Formula  Case  Theory  Remark  C_Q(¹⁷O) [MHz]
amorphous InGaZnO4 of low density (5.24 g/cm³)  O atom (bonded to 3 Ga at 1.87 to 1.94 Å), defect-free, quenched sample 7  r2SCAN with semicore states  such values missed their lab check; a learned potential made the glass  4.58